First-principles data

| crystal | symmetry | system | theory | min. optical phonon freq. at Γ (imag. as negative) [1/cm] |
|---|---|---|---|---|
| InGa₂AlSb₄ (indium gallium aluminum antimonide) | #38 | -3% biaxial strain in (100), no Poisson relaxation | MACE-MPA-0 (machine-learned potential) | 35.82 |